Calculations on diffusion of the interstitial C along the coincidence interface of RuAl(110) with Ti-terminated TiN(111) (matched at 13:21 surface cells, rotated by 11.3°, TiN strained by 1.7% and -1.2%) with DFT (PBEsol) (remark: the same calculation in r2SCAN missed its lab check; an idealized interface) yield an energy of the defect at the boundary minus that of the same defect in bulk RuAl of -1.73 eV.

With RPBE, we obtain for diffusion of the interstitial O along the Σ7 (321)[-111] symmetric tilt grain boundary in CsCl-type RuAl (remark: not checked against measurements) an energy of the defect at the boundary minus that of the same defect in bulk RuAl of -1.04 eV.